Computed values

- Sr2MgPoO6 (space group No. 12), substitutional bromine on the polonium site (Br_{Po}), 1 of 4 replaced: GGA-PBEsol total spin moment per cell 0.926 μB, largest single-site spin moment (m_max) 0.113 μB